Q: What does DFT (r2SCAN) give for Lu2Fe3Ga (P63/mmc)?
A: The largest local moment is 2.57 Bohr magnetons, the net magnetization is 0.00 T, the Fermi-level spin polarization magnitude is 0.0 % and the energy change from FM to the most stable non-FM ordering is -47 meV per magnetic atom.